DFT results

crystal; symmetry; theory; density [g/cm³]; energy above competing phases [meV/atom]; cohesive energy [eV/atom]
monoclinic SbS2; #12; r2SCAN+rVV10; 4.42; 27; 3.22